Simulation summary

We ran r2SCAN with a full core hole on an O atom (neighbours Zn at 1.96 Å (which has 4 O), Zn at 2.04 Å (4 O), In at 2.15 Å (6 O), In at 2.15 Å (5 O)) in amorphous In-Ga-Zn oxide (In:Ga:Zn = 1:1:2) (defect-free, quenched sample 6, 1 eV broadening, energy scale calibrated to ZnO's measured peak) (remark: not checked against measurements; a learned potential made the glass) and found that its peak cross-section of the O K-edge absorption (1st of 4 peaks) is 0.81 Mb, its peak cross-section of the O K-edge absorption (2nd of 4 peaks) is 0.97 Mb, its peak cross-section of the O K-edge absorption (3rd of 4 peaks) is 0.40 Mb and its peak cross-section of the O K-edge absorption (4th of 4 peaks) is 0.40 Mb. We ran LAK with a full core hole on r2SCAN geometries on an O atom (neighbours Zn at 1.98 Å (which has 4 O), In at 2.16 Å (6 O), In at 2.19 Å (6 O), In at 2.30 Å (6 O)) in a-InZnO (In:Zn = 2:1) (quenched sample no. 6, free of defects, convolved with a 1 eV broadening function, energies calibrated on the observed peak of ZnO) (remark: not checked against measurements; a learned potential made the glass) and found that its peak cross-section of the O K-edge absorption (1st of 4 peaks) is 1.14 Mb, its peak cross-section of the O K-edge absorption (2nd of 4 peaks) is 0.67 Mb, its peak cross-section of the O K-edge absorption (3rd of 4 peaks) is 0.68 Mb and its peak cross-section of the O K-edge absorption (4th of 4 peaks) is 0.35 Mb.